First-principles data

Within AM05, a neutral silicon vacancy (site 2 of 5) in SnSi5Ge6 (space group #6) (24 atoms per supercell, pure elements as reference) (remark: doubtful: it includes the strain energy of another functional's geometry) is found to have a formation energy E_f of 2.17 eV. A slab cut parallel to the (001) plane of AgCl (t ≈ 11 Å, outermost Ag atoms replaced with K) was studied in r²SCAN+rVV10, where its electron affinity χ equals 1.06 eV. an ordered Ta0.5Nb0.5P(010) slab (space group #8) (8.4 Å thick) was studied in SevenNet-l3i5 (machine-learned potential), where its surface energy γ equals 2.39 J m-2. Zinc replacing boron in In2BAs3 (space group #156) (at a (0001) biaxial strain of +3% (ordered structure's axes), site fraction 1/4) was studied in PBE (remark: doubtful: the cells may differ in a second way, such as a distortion that only some of them made, so their differences needn't come from the stated change), where its ΔE_sub equals -2.59 eV.